Calculated properties

At the DFT-PBEsol level, a (100) slab of Ca2Au2Al (thickness ≈ 15 Å, indices referred to the ordered cell, Cu substituted for the outermost Au) shows an average nearest-neighbour interatomic distance of 2.715 Å, a distance between the outermost atomic planes of 12.68 Å and a distance from a substituted site to the nearest host atom in the film of 2.438 Å.
According to DFT-PBEsol, a (010) film of La3In2 (about 7 Å thick, with Pb for the outermost In) has an average nearest-neighbour interatomic distance of 3.086 Å, a distance between the outermost atomic planes of 6.780 Å and a distance from a substituted site to the nearest host atom in the film of 2.973 Å.
According to DFT-r2SCAN, the (1 1 0) surface plane of Rh4NiIn5 in P4/mmm (6.6 Å slab) has an average nearest-neighbour interatomic distance of 2.703 Å, a film thickness measured between the outermost atomic centers of 4.798 Å and a shortest interatomic distance of 2.572 Å.
According to DFT-r2SCAN, the (11-20) surface of NiAgCu2In2 in P3m1 (4.4 Å film) has an average nearest-neighbour interatomic distance of 2.548 Å, a film thickness measured between the outermost atomic centers of 2.774 Å and a shortest interatomic distance of 2.397 Å.
At the DFT-r2SCAN level, the (10-10) surface of IrPt2 in P-3m1 (7.2 Å film) shows an average nearest-neighbour interatomic distance of 2.639 Å, a film thickness measured between the outermost atomic centers of 6.136 Å and a shortest interatomic distance of 2.631 Å.
According to DFT-r2SCAN, the (10-10) surface of Cu2FeAlO4 in P-3m1 (12.2 Å film) has an average nearest-neighbour interatomic distance of 1.856 Å, a film thickness measured between the outermost atomic centers of 12.08 Å and a shortest interatomic distance of 1.811 Å.
At the HSE06+D3 level, a two-dimensional (2D) nanosheet of GeAsSe in C2/m (layer count 3) shows an average nearest-neighbour interatomic distance of 2.401 Å, a distance between the outermost atomic planes of 15.13 Å and an average spacing between adjacent layers of 5.866 Å.
At the DFT-PBEsol level, a (110) slab of ScZrPtPd (approximately 9 Å thick, with Cu on the outermost Pd sites) shows an average nearest-neighbour interatomic distance of 2.663 Å, a distance between the outermost atomic planes of 7.368 Å and a distance from a substituted site to the nearest host atom in the film of 2.667 Å.
According to DFT-r2SCAN, the (110) surface of LiScPdSn in F-43m (4.6 Å film) has an average nearest-neighbour interatomic distance of 2.616 Å, a film thickness measured between the outermost atomic centers of 5.066 Å and a shortest interatomic distance of 2.497 Å.
According to DFT-r2SCAN, the (001) surface of TaTi4C5 in I4/m (6.5 Å film) has an average nearest-neighbour interatomic distance of 2.127 Å, a film thickness measured between the outermost atomic centers of 4.419 Å and a shortest interatomic distance of 2.066 Å.
At the DFT-r2SCAN level, the (0 1 0) surface plane of W2NiB2 in Immm (6.8 Å slab) shows an average nearest-neighbour interatomic distance of 2.049 Å, a film thickness measured between the outermost atomic centers of 5.981 Å and a shortest interatomic distance of 1.737 Å.
According to DFT-r2SCAN, the (1 0 0) surface plane of RhPtNi2 in I-4m2 (5.5 Å slab) has an average nearest-neighbour interatomic distance of 2.544 Å, a film thickness measured between the outermost atomic centers of 3.624 Å and a shortest interatomic distance of 2.524 Å.
According to DFT-r2SCAN, the (110) surface of ScV4Ru5 in P4/mmm (8.5 Å film) has an average nearest-neighbour interatomic distance of 2.485 Å, a film thickness measured between the outermost atomic centers of 7.209 Å and a shortest interatomic distance of 2.341 Å.
According to DFT-HSE06, the (11-20) surface plane of InGa2AlO6 in R-3 (10.3 Å slab) has an average nearest-neighbour interatomic distance of 1.883 Å, a film thickness measured between the outermost atomic centers of 9.905 Å and a shortest interatomic distance of 1.766 Å.
At the DFT-PBEsol level, a sheet of Sb2Se2S shows an average nearest-neighbour interatomic distance of 2.631 Å, a distance between the outermost atomic planes of 5.961 Å, a cell length a of 3.927 Å, a b-axis length of 9.885 Å, a mean nearest-neighbour distance of S of 2.536 Å and a mean nearest-neighbour distance of Se of 2.702 Å.
At the DFT-r2SCAN level, the (3 1 1) surface plane of NbMo in Fd-3m (7.7 Å slab) shows an average nearest-neighbour interatomic distance of 2.576 Å, a film thickness measured between the outermost atomic centers of 6.835 Å and a shortest interatomic distance of 2.430 Å.
At the DFT-r2SCAN level, the (110) surface of Ir2InGa in P4/mmm (6.3 Å film) shows an average nearest-neighbour interatomic distance of 2.622 Å, a film thickness measured between the outermost atomic centers of 4.703 Å and a shortest interatomic distance of 2.497 Å.
According to r²SCAN+D3(BJ), a sheet of ZrTe2 in R-3m (1 layer) has an average nearest-neighbour interatomic distance of 2.907 Å, a distance between the outermost atomic planes of 3.538 Å and a cell length a of 3.996 Å.
At the DFT-HSE06 level, the (100) surface of ZnInNO in Pca21 (14.7 Å film) shows an average nearest-neighbour interatomic distance of 1.988 Å, a film thickness measured between the outermost atomic centers of 12.86 Å and a shortest interatomic distance of 1.873 Å.
According to DFT-r2SCAN, the (1 0 0) surface plane of AlGa2N3 in Cmc21 (4.7 Å slab) has an average nearest-neighbour interatomic distance of 1.855 Å, a film thickness measured between the outermost atomic centers of 3.108 Å and a shortest interatomic distance of 1.844 Å.
According to DFT-PBEsol, the (001) surface of PdNi in C2/m (13.0 Å film) has an average nearest-neighbour interatomic distance of 2.503 Å, a film thickness measured between the outermost atomic centers of 11.50 Å and a shortest interatomic distance of 2.455 Å.
According to DFT-r2SCAN, the (0001) surface of Rh2Al3 in P-3m1 (10.2 Å film) has an average nearest-neighbour interatomic distance of 2.511 Å, a film thickness measured between the outermost atomic centers of 8.438 Å and a shortest interatomic distance of 2.488 Å.
According to DFT-HSE06, the (100) surface of BaAgSeF in P4/nmm (8.6 Å film) has an average nearest-neighbour interatomic distance of 2.590 Å, a film thickness measured between the outermost atomic centers of 6.673 Å and a shortest interatomic distance of 2.518 Å.
According to DFT-HSE06, the (0 1 0) surface plane of MnBiSe2Br in Pnma (8.0 Å slab) (remark: not the ground state) has an average nearest-neighbour interatomic distance of 2.600 Å, a film thickness measured between the outermost atomic centers of 6.738 Å and a shortest interatomic distance of 2.513 Å.
According to DFT-r2SCAN, the (010) surface of Sr3NiAu in C2/m (8.2 Å film) has an average nearest-neighbour interatomic distance of 2.830 Å, a film thickness measured between the outermost atomic centers of 7.985 Å and a shortest interatomic distance of 2.221 Å.
According to r²SCAN+D3(BJ), a two-dimensional (2D) nanosheet of Hf2SnS5Se in Cm (layer count 2) has an average nearest-neighbour interatomic distance of 2.551 Å, a distance between the outermost atomic planes of 9.224 Å and an average spacing between adjacent layers of 6.032 Å.
At the DFT-r2SCAN level, the (0 0 1) surface plane of MoRu6Al5 in Immm (19.0 Å slab) shows an average nearest-neighbour interatomic distance of 2.573 Å, a film thickness measured between the outermost atomic centers of 16.98 Å and a shortest interatomic distance of 2.519 Å.
At the DFT-r2SCAN level, the (0 1 0) surface plane of Ca2Pd2Ga in C2/c (5.6 Å slab) shows an average nearest-neighbour interatomic distance of 2.648 Å, a film thickness measured between the outermost atomic centers of 4.426 Å and a shortest interatomic distance of 2.474 Å.
According to DFT-HSE06, the (1 1 0) surface plane of Al2PAs in I-42d (5.9 Å slab) has an average nearest-neighbour interatomic distance of 2.362 Å, a film thickness measured between the outermost atomic centers of 4.450 Å and a shortest interatomic distance of 2.315 Å.
According to DFT-r2SCAN, the (100) surface of Ba2Au5Ga in I4mm (16.3 Å film) has an average nearest-neighbour interatomic distance of 2.775 Å, a film thickness measured between the outermost atomic centers of 16.19 Å and a shortest interatomic distance of 2.515 Å.
At the DFT-HSE06 level, the (10-10) surface plane of Rb2LiRhBr6 in P-3m1 (12.6 Å slab) shows an average nearest-neighbour interatomic distance of 2.707 Å, a film thickness measured between the outermost atomic centers of 10.49 Å and a shortest interatomic distance of 2.493 Å.
At the DFT-r2SCAN level, the (1 0 0) surface plane of PtB in I4/mmm (3.8 Å slab) shows an average nearest-neighbour interatomic distance of 1.851 Å, a film thickness measured between the outermost atomic centers of 1.871 Å and a shortest interatomic distance of 1.649 Å.